Calculated properties

| formula | space group | functional | compression modulus [GPa] |
|---|---|---|---|
| AsIrSb | P2$_1$/c | r²SCAN | 149 |
| Cu$_3$Ni$_2$Zn$_4$ | C2/m | r²SCAN | 152 |
| CaRu2GeP | I4mm | r²SCAN | 120 |
| Y3PtIn3Ge2 | P-62m | r²SCAN | 84 |
| O$_4$SSiY$_2$ | Pbcm | r²SCAN | 98 |
| C10H16N2O8 | P-1 | r2SCAN+rVV10 | 21 |
| AlNi$_6$Zr$_2$ | P$\bar{3}$m1 | r²SCAN | 178 |
| Au$_5$Pt$_4$ | I4/mmm | r²SCAN | 198 |
| Ba$_3$O$_{20}$Si$_4$TeZn$_6$ | C2/m | r²SCAN | 110 |
| Ni$_8$Pt | I4/mmm | r²SCAN | 224 |
| MnPd6Sb2 | C2/m | r²SCAN | 139 |
| AlSe$_2$Y$_4$ | Cmcm | r2SCAN+rVV10 | 70 |
| C$_8$H$_5$NO$_2$ | P$\bar{1}$ | r2SCAN+rVV10 | 16 |
| Sc6SiSe5 | C2/m | r²SCAN | 83 |
| nickel cobalt sulfide | Fd$\bar{3}$m | r²SCAN | 135 |
| Co5MnO12 | C2/m | r2SCAN+U+rVV10 | 80 |